Computed values

According to r2SCAN+rVV10, RbY₅Se₈ [C2/m, monoclinic] has a distance to the next valence band of 0.00 eV.